Calculated properties

crystal  method  result
the insertion of Al(SiH3) into H3Si-SiH3  ωB97M-V (PySCF, def2-TZVPD)  insertion barrier 35.31 kJ/mol; reaction energy -114.05 kJ/mol; singlet-triplet gap of the attacker 156.07 kJ/mol
reaction in which Ga(OH) inserts into the bond between H3C and SiH3  OrbMol (a learned potential, on PBE0 structures)  insertion barrier 211.46 kJ/mol; reaction energy -2.49 kJ/mol; singlet-triplet gap of the attacker 137.86 kJ/mol
the insertion of GeH2 into H3Si-SiH3  HSE06 (Psi4)  insertion barrier 5.44 kJ/mol; reaction energy -178.50 kJ/mol; singlet-triplet gap of the attacker 104.18 kJ/mol
reaction in which In(SH) inserts into the bond between H3Si and SiH3  CCSD(T) (PySCF, basis: jun-cc-pV(T+d)Z, threshold: 3e-05)  insertion barrier 165.37 kJ/mol; reaction energy -7.91 kJ/mol; singlet-triplet gap of the attacker 260.82 kJ/mol
reaction in which CHCl inserts into the bond between H3Si and SiH3  OrbMol (a learned potential, on PBE0 structures)  insertion barrier 1.37 kJ/mol; reaction energy -387.79 kJ/mol; singlet-triplet gap of the attacker 23.38 kJ/mol
reaction in which SiFCl inserts into the bond between H3C and GeH3  OrbMol (a learned potential, on PBE0 structures)  insertion barrier 123.66 kJ/mol; reaction energy -160.90 kJ/mol; singlet-triplet gap of the attacker 282.35 kJ/mol
reaction in which GeH(NH2) inserts into the bond between H3C and SiH3  CCSD(T) (Psi4, jul-cc-pV(D+d)Z)  insertion barrier 157.79 kJ/mol; singlet-triplet gap of the attacker 183.70 kJ/mol
reaction in which SiH(SiH3) inserts into the bond between H3C and SiH3  HSE06 (Psi4)  insertion barrier 26.78 kJ/mol; reaction energy -230.80 kJ/mol; singlet-triplet gap of the attacker 40.91 kJ/mol
reaction in which BCl inserts into the bond between H3C and SiF3  CCSD(T) at the basis limit  insertion barrier 98.53 kJ/mol; reaction energy -218.11 kJ/mol; singlet-triplet gap of the attacker 247.59 kJ/mol
reaction in which SiH2 inserts into the bond between H3C and SnH3  ωB97M-V (PySCF, def2-TZVPD)  insertion barrier 17.12 kJ/mol; reaction energy -256.48 kJ/mol
the insertion of BCl into H3Si-SiH2Cl  CCSD(T) at the basis limit  insertion barrier 28.39 kJ/mol; reaction energy -216.64 kJ/mol; singlet-triplet gap of the attacker 247.59 kJ/mol
reaction in which CF(OH) inserts into the bond between H3Si and SiH3  ωB97M-V (PySCF)  insertion barrier 65.29 kJ/mol; reaction energy -162.21 kJ/mol; singlet-triplet gap of the attacker 250.39 kJ/mol
reaction in which SiH(CH3) inserts into the bond between H3Si and SiH3  OrbMol (a learned potential, on PBE0 structures)  insertion barrier 9.61 kJ/mol; reaction energy -216.07 kJ/mol; singlet-triplet gap of the attacker 115.74 kJ/mol
reaction in which CF(OH) inserts into the bond between H3Si and SnH3  OrbMol (a learned potential, on PBE0 structures)  insertion barrier 82.48 kJ/mol; reaction energy -130.85 kJ/mol; singlet-triplet gap of the attacker 247.77 kJ/mol
the insertion of BCl into H3C-SiH3  CCSD(T) (Psi4, basis: jun-cc-pV(T+d)Z)  insertion barrier 104.34 kJ/mol; reaction energy -237.02 kJ/mol; singlet-triplet gap of the attacker 243.07 kJ/mol
reaction in which GaCl inserts into the bond between H3Si and SiH2Cl  OrbMol (a learned potential, on PBE0 structures)  insertion barrier 154.29 kJ/mol; reaction energy -21.80 kJ/mol; singlet-triplet gap of the attacker 137.38 kJ/mol
reaction in which P(NH2) inserts into the bond between H3Si and SiH3  CCSD(T) at the basis limit  insertion barrier 11.36 kJ/mol; reaction energy -215.20 kJ/mol; singlet-triplet gap of the attacker 1.18 kJ/mol
reaction in which Al(CH3) inserts into the bond between H3C and SiH2Cl  ωB97M-V (Psi4, def2-TZVPD)  insertion barrier 110.72 kJ/mol; reaction energy -90.86 kJ/mol; singlet-triplet gap of the attacker 223.58 kJ/mol
reaction in which GaCl inserts into the bond between H3C and SiH3  MP2 (PySCF)  insertion barrier 216.42 kJ/mol; reaction energy 0.70 kJ/mol; singlet-triplet gap of the attacker 351.92 kJ/mol
formation of H3Si–CF2–F by insertion of CF2 into H3Si–F  OrbMol (a learned potential, on PBE0 structures)  insertion barrier 75.83 kJ/mol; reaction energy -77.54 kJ/mol
reaction in which CClBr inserts into the bond between H3C and SnH3  OrbMol (a learned potential, on PBE0 structures)  insertion barrier 34.73 kJ/mol; reaction energy -295.54 kJ/mol; singlet-triplet gap of the attacker 76.16 kJ/mol
reaction in which CHF inserts into the bond between H3C and GeH3  OrbMol (a learned potential, on PBE0 structures)  insertion barrier 41.60 kJ/mol; reaction energy -329.14 kJ/mol; singlet-triplet gap of the attacker 65.71 kJ/mol
reaction in which BCl inserts into the bond between H3Si and SiH3  OrbMol (a learned potential, on PBE0 structures)  insertion barrier 68.89 kJ/mol; reaction energy -215.10 kJ/mol; singlet-triplet gap of the attacker 203.64 kJ/mol
reaction in which SiH2 inserts into the bond between H3Si and SiH2CH3  ωB97M-V (PySCF, def2-TZVPD)  insertion barrier 1.25 kJ/mol; reaction energy -221.17 kJ/mol; singlet-triplet gap of the attacker 102.63 kJ/mol